Computed values

Hf2GeO6 [P212121] was studied in r2SCAN+U, where its ΔE_f equals -3.2 eV/atom.
As measured, CrN (Fm-3m) has a formation enthalpy of -123 kJ/mol (298 K). Within r²SCAN, CrN [P-6m2] is found to have a ΔE_f of -0.5 eV/atom.
Within r2SCAN+rVV10, Ti2AsF [Cmcm] is found to have a ΔE_f of -1.4 eV/atom.
Within r²SCAN, Co3Cr4LuO12 [Im-3] is found to have a ΔE_f of -2.1 eV/atom.
Sc3AlCrN5 [R3m] was studied in r²SCAN, where its ΔE_f equals -1.7 eV/atom.
Ga2IrO6 [P21212] was studied in r²SCAN, where its ΔE_f equals -1.4 eV/atom.
Al8Fe3Ru [P42/mnm] was studied in r²SCAN, where its ΔE_f equals -0.4 eV/atom.
Within r²SCAN, AsFeMg [P4/nmm] is found to have a ΔE_f of -0.4 eV/atom.